* α-cristobalite SiO₂(101) slab bearing 4.9 single silanols (≡Si-OH) per square nanometer of surface, band of the bend of OH bonded to Si (mixed with the Si-O stretch of OH bonded to Si; one mode per cell) at the reacting site after the step O-H* + Hf(MeCp)2Me(OMe) → O-Hf(MeCp)2Me* + MeOH, A_cell = 1.6 nm²: DFT (PBEsol) (remark: such values missed their lab check in r2SCAN+rVV10; the product may have lower forms) ω_harm 895 1/cm